First-principles data

According to ωB97M-V/SMD//B3LYP-D4, the wet-etch step in which HCl in water breaks the In-O bond of the In2O3 cluster model In(OH)2(H2O)-OIn(OH)2(H2O) (3 additional explicit water molecules, 1 M preassociated etchant, incoming ligand binds to the metal first) (remark: this method missed its lab check; includes the metal's uptake of water; the metal may hold too few waters; forms with a further bridge, which can be much lower, were left out) has a Gibbs free energy of association of the separated reactants into the reactant complex at 25 °C of -83.5 kJ/mol, a Gibbs energy of activation Δ‡G for TS1 measured from the isolated reactants (formation of the In-Cl bond, 25 °C) of -69.4 kJ/mol, a G(intermediate) − G(separated reactants) at 25 °C (bond intact, new non-aqua ligand on the metal) of -109.6 kJ/mol, a Gibbs free energy of TS2 (In–O bond cleavage with H transfer) relative to the separated reactants at 25 °C of -73.0 kJ/mol and a Gibbs free energy change from the separated reactants to the product complex at 25 °C of -80.1 kJ/mol.

According to ωB97M-V//ωB97X-D3(BJ), the gas-phase dissociative ionization e⁻ + TiCp(NH2) → TiCp⁺ + NH2 + 2 e⁻ (remark: not checked against measurements) has a 0 K thermochemical threshold energy of 9.69 eV.

At the HSE06 level, a selenium substitutional (Se_Si) in diamond cubic silicon (space group Fd-3m) (charge +1, spin 1/2, about Td symmetry, nucleus: Si with 4 Si at 2.36 Å, 4.5 Å from the atom with the most spin, mean of 6 alike) (remark: the isotropic part lacks core polarization) shows a smallest-magnitude principal value of the ²⁹Si hyperfine tensor of -4.20 MHz, a ²⁹Si hyperfine parameter A_2 (principal values ordered by magnitude) of -4.43 MHz and a largest-magnitude principal value of the ²⁹Si hyperfine tensor of -4.47 MHz.

At the RPBE//rev-vdW-DF2 level, the reaction Pt(CH3)3(Cp)* → Pt(CH3)3* + (Cp)* on Si-terminated PtSi(011) (axes b < a < c) (remark: this method puts whole depositions too far uphill) shows an energy of reaction with all species adsorbed separately of -1.53 eV.

According to RPBE, a regular Si-O bond near the interface of SiO2 on Si0.75Ge0.25(001) strained to Si (0.6 Å into the Si0.75Ge0.25 from interface 1, total charge 0, reaction: Si-O + H2 → Si-H + H-O) (remark: one path at one site in one model; not checked against measurements) has an apparent reaction barrier measured from the isolated neutral site and gaseous H2 of 2.79 eV and a final-state energy relative to the isolated neutral site and gas-phase H2 of 2.27 eV.

According to CCSD(T)//ωB97X-D3(BJ), gaseous Ti(NMe2)(OH)2 (name: (dimethylamido)dihydroxotitanium) (remark: not checked against measurements) has a vertical IP of 6.58 eV and an ionization energy (adiabatic) of 6.47 eV.

According to B3LYP-D4/C-PCM, the second intermediate in the aqueous cleavage of the Si-N bond of Si(NH2)3-NH2 (a cluster model of silicon nitride) by water (helped by ethylenediamine) (3 further explicit waters, etchant at 1 mol/L, associative path; at this point: adduct) has a Si–N_LG distance (LG: leaving group) of 2.132 Å, an interatomic distance between Si and O in the new bond of 1.678 Å and a ∠(new ligand–central atom–leaving group) of 82 deg.

According to ωB97M-V//ωB97X-D3(BJ), the splitting of a free ReCl4 molecule into neutral ReCl3 and Cl fragments (remark: not checked against measurements) has a bond dissociation energy at 0 K of 3.20 eV.

At the r²SCAN+rVV10 level, tricarbonyl(trimethylenemethane)ruthenium adsorbed on a full inhibitor layer of iodoethane (bound by EtI → C2H4* + I* + ½ H2; 2.5 per nm²) on bare Ru(0001) (1.57 nm² cell) (remark: not checked against measurements) shows a non-dissociative adsorption energy (negative if bound) of -0.68 eV.

According to r²SCAN+rVV10, Si2Cl6 on beta-Si3N4 (0001) having 6.0 OH/nm² plus 6.0 NH/nm² (not dissociated, surface concentration 0.67E14 cm-2) (remark: partly dissociated, with a bond stretched by over 18%; the surface is metastable, as it has a lower form; a bond of the surface opens) has a shortest bond length between an Si atom of the adsorbate and an O atom of the surface of 1.65 Å, a shortest H-bond distance r(H···Cl), surface O-H donor of 2.06 Å, a largest change in Si-Cl bond length on adsorption of 0.435 Å and a largest adsorption-induced change in Si-Si bond length of 0.036 Å.

At the LC-ωPBE level, a dangling bond of N3≡Ga• type near the Si3N4 interface with both polar faces of Al0.25Ga0.75N (0.6 Å into the Al0.25Ga0.75N from interface 1, the metal face, (0001), of Al0.25Ga0.75N against Si3N4, total charge 0, reaction: Ga• + H2O → Ga-OH + H) (remark: one path at one site in one model; the bonds that change differ from those named; the products have a lower arrangement; not checked against measurements) shows an E_FS − E(DB⁰) − E(H2O, gas) of -0.07 eV.

At the r²SCAN+rVV10 level, methylsilane adsorbed on amorphous Si2N2O with 1.7 NH2, 3.4 OH and 3.4 NH per nm² (1.18 nm² cell) (remark: one patch of a glass that a learned potential made; the slab has a lower form) shows an adsorption-induced dipole moment per cell, positive if its positive end points away from the surface of 0.00 e Å, a zero-point vibrational energy correction to E_ads of 0.03 eV and a harmonic entropy change of adsorption, ΔS_ads(250 °C, 1 bar) of -129 J/(mol K).

According to LAK on r²SCAN geometries, a Ga atom (neighbours O at 1.86 and 1.88 Å; H at 1.78 Å; nearest metal Zn at 2.97 Å; 1.78 Å from the defect) with the most spin in its sphere at an O vacancy holding one H (charge 0; as H on metal; the missing O was bonded to 1 In, 1 Ga and 1 Zn; nearest metals Zn at 2.0 Å, Ga at 2.2 Å, In at 2.2 Å, Ga at 3.0 Å and Zn at 3.5 Å) in a-In–Ga–Zn–O with cation ratio In:Ga:Zn = 2:1:1 (remark: not checked against measurements; a learned potential made the glass; the structure isn't a minimum in HSE06; it may ionize in a larger cell; the isotropic part lacks core polarization; this form is never the stable one in HSE06) has an isotropic average Tr(A)/3 of the ⁶⁹Ga hyperfine tensor of 2993 MHz, a smallest-magnitude ⁶⁹Ga A-tensor principal value of 2917 MHz, an intermediate-magnitude principal value of the ⁶⁹Ga hyperfine tensor of 2919 MHz and a gallium-69 principal hyperfine parameter A of largest magnitude of 3143 MHz.

At the r²SCAN on r²SCAN+rVV10 geometries level, reacted SiH4 (split into SiH3 (on Co) and H (on Co and Si)) on clean CoSi2(111) surface with Si–Co–Si trilayer termination (surface coverage 0.91 nm⁻²) (remark: other products may be lower) shows a work function Φ of the adsorbate/substrate system of 5.34 eV.

According to r²SCAN+rVV10, cation-codoped polar orthorhombic ZrO2 containing In (6.25% of cation sites) and Ta (6.25% of cation sites) (at zero stress, single quasirandom Zr28In2Ta2O64 supercell without domain walls, tensor axes: 1 long axis, 3 along P (P = 0 in fluorite)) (remark: not checked against measurements) has an elastic stiffness coefficient c11 (Voigt notation) of 357 GPa, an elastic stiffness coefficient c22 (Voigt notation) of 382 GPa, an elastic stiffness coefficient c33 (Voigt notation) of 369 GPa, an elastic stiffness coefficient c23 (Voigt notation) of 126 GPa, an elastic stiffness coefficient c13 (Voigt notation) of 103 GPa and an elastic stiffness coefficient c12 (Voigt notation) of 141 GPa.

At the DD-PBE0 level, chlorine substituting for oxygen in amorphous indium gallium oxide with In:Ga = 1:5 (O site, d(O–Ga) = 1.87, 1.89 Å and d(O–In) = 2.13 Å in the pristine structure, E_F = E_CBM, chemical potentials from ½Cl2 and ½O2) (remark: a learned potential made the glass; not checked against measurements; one site in one model; includes a lasting rearrangement of the glass) shows a charged-state formation energy (q = +1) of 2.87 eV and a charged-state formation energy (q = -1) of 2.57 eV.

At the ωB97M-V//ωB97X-D3(BJ) level, gaseous IrCl2(NH2) (name: amidodichloroiridium) shows an Ir 5d weight in the excess-electron MO of the relaxed anion of 79 %, a Cl 3p weight in the excess-electron MO of the relaxed anion of 20 % and an RMS orbital radius of the additional electron in the relaxed negative ion of 1.6 Å.

According to RPBE//rev-vdW-DF2, the reaction HCl* + O* → OH* + Cl* on Cu(111) (remark: not checked against measurements) has an energy of reaction with all species adsorbed separately of -1.33 eV.

According to HSE06 on r²SCAN+rVV10 geometries, silicon-doped tetragonal-phase ZrO2 (P42/nmc), doping level 6.25% of cation sites (in-plane lattice fixed to the polar phase's (111) plane at +3% biaxial strain, most stable orientation of this phase, one Zr30Si2O64 special quasirandom structure) (remark: not checked against measurements; the tetragonal cell is distorted, and is tetragonal only on average) has a calculated electronic band gap (counting any defect levels) of 5.57 eV.

At the PBE0-D3(BJ)//ωB97X-D3(BJ) level, gaseous Nb(NH2)3⁻ (quartet, anion of: triamidoniobium) (remark: a ground state's spin is unsure) shows an electronic energy of the S = 1/2 state relative to the S = 3/2 state of 0.06 eV.

At the RPBE on r²SCAN+rVV10 geometries level, the Al(111)/wz-AlN(0001)/Al(111) heterostructure under short-circuit conditions (6 cation layers thick, fcc Al strained to match the film, abrupt interfaces, single domain) (remark: not checked against measurements; the film is so thin that its interfaces distort its middle; an electrode reconstructed) shows an out-of-plane internal field E_int in the film (positive if parallel to the polarization) of 0.7 MV/cm.

At the transition-state theory on r²SCAN+rVV10 level, the reaction Ru(tmm)(CO)3 → Ru(tmm)(CO)2* + CO* (Ru(tmm)(CO)3 = tricarbonyl(trimethylenemethane)ruthenium) at a full inhibitor layer of acetic acid (bound by AcOH → C2H3O* + O* + ½ H2; 3.9 per nm²), less one molecule per cell, on pristine Mo(110) (10 Pa gas pressure, 1.54 nm² cell) (remark: not checked against measurements; from a constrained structure, not a true saddle; the inhibitors move aside, over an unknown barrier; the top may be a constrained point on the way into the layer; with estimated vibrations) shows a log₁₀ of the net reaction rate per surface site (s⁻¹) at 150 °C, side reactions ignored of -9.1, a log₁₀ of the net reaction rate per surface site (s⁻¹) at 250 °C, side reactions ignored of -8.0 and a log₁₀ of the net reaction rate per surface site (s⁻¹) at 350 °C, side reactions ignored of -7.2.

According to r²SCAN+rVV10//rev-vdW-DF2, the reaction Ta((CH3)3CN)(N(CH3)2)2* → Ta(N(CH3)2)2* + (CH3)3CN* on Al-terminated Al3Ta(110) (remark: the same calculation in rev-vdW-DF2 missed its lab check; the saddle has no imaginary mode on a rigid slab) has an energy barrier for the surface reaction from the adsorbed initial state of 1.39 eV.

At the rev-vdW-DF2//r²SCAN+rVV10 level, the reaction H* + H* → H2(g) (recombinative desorption) at the two atoms of one dimer (Si-H and Si-H) on otherwise clean Si0.75Ge0.25(001)-(2×1) strained to the Si lattice constant (−1.0%) (2.36 nm² supercell) (remark: r2SCAN+rVV10 missed its lab check on barriers; one random arrangement of the alloy) shows an activation energy of 2.29 eV and a backward barrier from the adsorbed products of 0.62 eV.